DFT results

We ran DFT-r2SCAN on Cs3 O4 Re1 in No. 121 and found that its static permittivity is 9.3.

Experimentally, unstrained MgTe (β, wurtzite, P63mc) has a static permittivity of 6.1. We ran DFT-PBEsol on wurtzite magnesium telluride in No. 186 (+3% shear, axes [11-20] and [1-100]) and found that its static permittivity is 8.0.